According to r2SCAN, a neutral Mg vacancy in Mg2Pt6B (space group Fm-3m) (36-atom cell) has a density of states within about 0.4 eV of the Fermi level of 0.550 states/eV per atom.